DFT results

Crystal & Symmetry & System & Functional & Remark & Result \\
\hline
GeNiSi & F-43m & on the lattice of CoNiSi & PBEsol & - & lowest optical phonon at the zone centre (negative if imaginary) 293.8 cm⁻¹ \\
CdZnTe2 & P63mc & - & PBE & - & volume 33 Å³ per atom \\
BaHf$_{2}$O$_{6}$Sr & Cmmm, #65 & - & PBEsol & - & bulk modulus 166 GPa \\
galaxite (Al$_{2}$MnO$_{4}$) & - & under biaxial strain of -1.6% in the (001) plane & rigid-ion Morse (force field) & - & energy relative to the unstrained cell 2.567 meV/atom; mean in-plane stress, positive in tension -2.721 GPa \\
AuPb$_{4}$ & Ccce, #68 & [100]–[001] shear strain: +3.6% & PBEsol & - & mean distance to the nearest neighbour 2.931 Å; shortest distance from Au to its first shell of neighbours 2.915 Å; longest distance from Au to its first shell of neighbours 3.023 Å \\
AgAl$_{2}$Ni & P$\bar{6}$m2, #187 & - & LDA & - & volume 14 Å³ per atom \\
As$_{2}$Ga$_{3}$P & P3m1, #156 & - & GFN1-xTB (tight binding) & without LO-TO splitting & top optical phonon 312 cm⁻¹ \\
DyOPZn & R$\bar{3}$m, #166 & - & PBEsol & - & energy of formation -1.9 eV per atom \\
Bi6Te5Se & P3m1 & - & PET-OMAD-S+D3(BJ) (machine-learned potential) & - & volume 31 Å³ per atom \\
MoCoSi & F-43m & - & PET-OMat-S (machine-learned potential) & without LO-TO splitting & top optical phonon 317 cm⁻¹ \\
S$_{3}$SeW$_{2}$ & Cm, #8 & -0.5% uniaxial deformation along [010] & MACE-MPA-0+D3(BJ) (machine-learned potential) & - & energy relative to the unstrained cell 0.328 meV/atom; uniaxial stress, positive in tension -1.160 GPa \\
F$_{7}$Li$_{3}$Mn & R3m, #160 & - & PBE+U & - & lattice constant a 6.107 Å; lattice constant c 13.42 Å \\